Within ωB97M-V/SMD//B3LYP-D4, the aqueous cleavage of the Si-O bond of Si(OH)3-OAs(OH)2 (a cluster model of arsenic-doped oxide) by acid hydrolysis with H3O⁺ (3 further explicit waters, etchant at 1 mol/L, associative path) (remark: this method missed its lab check; probably too high, as the hydronium must stay beside the bond) is found to have an activation free energy at 25 °C (largest rise from the reactants or any earlier minimum) of 78.0 kJ mol⁻¹, a log10 of the pseudo-first-order Eyring rate constant per bond in s⁻¹ at 25 °C and 1 mol/L etchant of -0.9 and a log_10 of the per-bond second-order Eyring rate constant (M⁻¹ s⁻¹) at 25 °C in the dilute limit of -0.9.

Within PBE0-D3(BJ)/SMD//B3LYP-D4, neutral Si–Ge bond hydrolysis in SiH(GeH3)(OH)–GeH3 (SiGe cluster model) in water (neat H₂O, direct path not via an adduct, 3 added explicit H₂O) (remark: this method missed its lab check; ωB97M-V's barriers for Ge and SiGe are far above those from measured etch rates) is found to have an activation free energy at 25 °C (largest rise from the reactants or any earlier minimum) of 81.9 kJ mol⁻¹ and a log10 of the reaction rate per bond in 1/s from the Eyring equation for pure water at 25 °C of -1.5.